Calculated properties

compound  system  method  remark  log10 of the ratio of the uptake rate on W(110) to that on Si3N4 at 150 °C  log10 of the ratio of the uptake rate on W(110) to that on Si3N4 at 250 °C  log10 of the ratio of the uptake rate on W(110) to that on Si3N4 at 350 °C
bare W(110) vs. amorphous Si3N4, NH2 and NH densities 4.3 and 4.3 nm⁻²  initial uptake of tetrakis(dimethylamido)hafnium after the inhibitor C6H6 (100 Pa; a layer with a one-molecule gap in each cell wherever it stays), precursor pressure of 10 Pa  transition-state theory on optB88-vdW//r²SCAN+rVV10 (no better than guessing on published processes)  r2SCAN+rVV10 missed its lab check on sticking probabilities; first steps on ideal surfaces, not a film's selectivity; one patch of a glass that a learned potential made; the slab has a lower form; this approach missed its lab check on selectivity; uptake on W(110) is rough  -2.0  -2.0  -1.7